Computed values

We ran r2SCAN meta-GGA on an H atom (neighbours Ga at 1.72 Å (which has 4 O), In at 1.84 Å (4 O); nearest O at 2.38 and 2.42 Å) at an O vacancy with one H 3.9 Å away (charge 0; as H on metal; the missing O was bonded to 1 In and 2 Ga; the metals nearest to the vacant site are Ga at 1.8 Å, In at 1.8 Å, Ga at 2.3 Å, In at 3.3 Å and Ga at 3.5 Å) in non-crystalline In-Ga oxide of metal composition In:Ga = 1:5 (remark: not checked against measurements; a learned potential made the glass; this form is never the stable one in HSE06) and found that its ¹H isotropic hyperfine coupling constant is 3.1 MHz, its principal value of A(¹H) with the smallest magnitude is 2.3 MHz, its principal value of A(¹H) with the second-largest magnitude is 2.5 MHz and its ¹H hyperfine coupling tensor principal component (largest in magnitude) is 4.6 MHz.
When an H atom (neighbours Ga at 1.66 Å (which has 2 O), In at 2.06 Å (4 O); nearest O at 2.54 and 2.75 Å) at an O vacancy holding one H (charge 0; as H on metal; the missing O was bonded to 1 In, 1 Ga and 1 Zn; nearest metals Ga at 1.3 Å, Zn at 2.2 Å, In at 2.3 Å, In at 3.1 Å and Ga at 3.5 Å) in amorphous InGaZnO4 (cooled at 270 K/ps) is calculated with HSE06 on r2SCAN geometries (remark: not checked against measurements; a learned potential made the glass; it may ionize in a larger cell; this form is never the stable one in HSE06), the ¹H isotropic hyperfine coupling constant is 205 MHz, the principal value of A(¹H) with the smallest magnitude is 201 MHz, the principal value of A(¹H) with the second-largest magnitude is 204 MHz and the ¹H hyperfine coupling tensor principal component (largest in magnitude) is 211 MHz.
We ran HSE06 on r2SCAN geometries on an H atom (neighbours Zn at 1.77 Å (which has 4 O), In at 2.02 Å (5 O), In at 2.14 Å (4 O); nearest O at 2.35 and 2.55 Å) at an O vacancy with one H 3.1 Å away (charge 0; as H on metal; the missing O was bonded to 3 In and 1 Zn; the metals nearest to the vacant site are In at 1.8 Å, In at 2.2 Å, In at 2.2 Å, In at 3.4 Å and In at 3.5 Å) in non-crystalline In-Zn oxide of metal composition In:Zn = 2:1 (remark: not checked against measurements; a learned potential made the glass; the structure isn't a minimum in HSE06; this form is never the stable one in HSE06) and found that its ¹H isotropic hyperfine coupling constant is 108 MHz, its principal value of A(¹H) with the smallest magnitude is 105 MHz, its principal value of A(¹H) with the second-largest magnitude is 107 MHz and its ¹H hyperfine coupling tensor principal component (largest in magnitude) is 111 MHz.
We ran HSE06 on r2SCAN geometries on an H atom (neighbours Zn at 1.64 Å (which has 3 O), Zn at 1.80 Å (3 O); nearest O at 2.85 and 2.92 Å) at an O vacancy holding one H (charge 0; as H on metal; the missing O was bonded to 1 In and 3 Zn; nearest metals Zn at 1.8 Å, Zn at 2.3 Å, Zn at 2.3 Å, In at 3.1 Å and Zn at 3.6 Å) in amorphous In-Ga-Zn-O (In:Ga:Zn = 2:1:2) (remark: not checked against measurements; a learned potential made the glass; this form is never the stable one in HSE06) and found that its ¹H isotropic hyperfine coupling constant is 62 MHz, its principal value of A(¹H) with the smallest magnitude is 58.3 MHz, its principal value of A(¹H) with the second-largest magnitude is 59.1 MHz and its ¹H hyperfine coupling tensor principal component (largest in magnitude) is 68.5 MHz.
We ran LAK on r2SCAN geometries on an H atom (neighbours Ga at 1.62 Å (which has 3 O), In at 2.13 Å (3 O); nearest O at 2.74 and 2.82 Å) at an O vacancy holding one H (charge 0; as H on metal; the missing O was bonded to 1 In, 1 Ga and 1 Zn; nearest metals Ga at 2.0 Å, In at 2.1 Å, Zn at 2.5 Å, Zn at 3.3 Å and Zn at 3.7 Å) in amorphous In-Ga-Zn-O (In:Ga:Zn = 5:1:6) (remark: not checked against measurements; a learned potential made the glass; it may ionize in a larger cell; this form is never the stable one in HSE06) and found that its ¹H isotropic hyperfine coupling constant is 91 MHz, its principal value of A(¹H) with the smallest magnitude is 86.0 MHz, its principal value of A(¹H) with the second-largest magnitude is 89.0 MHz and its ¹H hyperfine coupling tensor principal component (largest in magnitude) is 98.0 MHz.
We ran LAK on r2SCAN geometries on an H atom (neighbours Ga at 1.68 Å (which has 3 O), Zn at 1.75 Å (3 O); nearest O at 2.78 and 2.83 Å) at an O vacancy holding one H (charge 0; as H on metal; the missing O was bonded to 1 Ga and 2 Zn; nearest metals Ga at 1.9 Å, Zn at 2.0 Å, Zn at 2.3 Å, In at 2.8 Å and Zn at 3.5 Å) in amorphous In-Ga-Zn-O (In:Ga:Zn = 1:1:4) (remark: not checked against measurements; a learned potential made the glass; it may ionize in a larger cell; this form is never the stable one in HSE06) and found that its ¹H isotropic hyperfine coupling constant is 56.6 MHz, its principal value of A(¹H) with the smallest magnitude is 53.9 MHz, its principal value of A(¹H) with the second-largest magnitude is 54.1 MHz and its ¹H hyperfine coupling tensor principal component (largest in magnitude) is 61.7 MHz.
When an H atom (neighbours In at 2.07 Å (which has 5 O), In at 2.15 Å (5 O), In at 2.25 Å (4 O); nearest O at 2.60 and 2.69 Å) at an O vacancy with one H 2.5 Å away (charge 0; as H on metal; the missing O was bonded to 3 In and 1 Zn; the metals nearest to the vacant site are In at 2.0 Å, In at 2.4 Å, In at 2.5 Å, In at 2.5 Å and Zn at 3.7 Å) in non-crystalline In-Zn oxide of metal composition In:Zn = 5:1 is calculated with r2SCAN meta-GGA (remark: not checked against measurements; a learned potential made the glass; it may ionize in a larger cell; this form is never the stable one in HSE06), the ¹H isotropic hyperfine coupling constant is 79 MHz, the principal value of A(¹H) with the smallest magnitude is 76.6 MHz, the principal value of A(¹H) with the second-largest magnitude is 77.5 MHz and the ¹H hyperfine coupling tensor principal component (largest in magnitude) is 82.8 MHz.
We ran r2SCAN meta-GGA on an H atom (neighbours Ga at 1.70 Å (which has 3 O), Zn at 1.74 Å (2 O); nearest O at 2.56 and 2.90 Å) at an O vacancy holding one H (charge 0; as H on metal; the missing O was bonded to 2 Ga and 1 Zn; nearest metals Zn at 1.6 Å, Ga at 1.9 Å, Ga at 2.1 Å, Zn at 3.1 Å and Zn at 3.5 Å) in non-crystalline Ga-Zn oxide of metal composition Ga:Zn = 1:2 (remark: not checked against measurements; a learned potential made the glass; this form is never the stable one in HSE06) and found that its ¹H isotropic hyperfine coupling constant is 107 MHz, its principal value of A(¹H) with the smallest magnitude is 102 MHz, its principal value of A(¹H) with the second-largest magnitude is 104 MHz and its ¹H hyperfine coupling tensor principal component (largest in magnitude) is 114 MHz.